Formula; Space group; System; Theory; Remark; Result
V4Cr5; I4/mmm, tetragonal; -; DFT-LDA; doubtful: it includes the strain energy of another functional's geometry; E_form -0.06 eV atom⁻¹
Nb5Cr4Fe(101) surface; P4/mmm, tetragonal; 12.0 Å film; r2SCAN meta-GGA; -; γ_surf 2.47 J m⁻²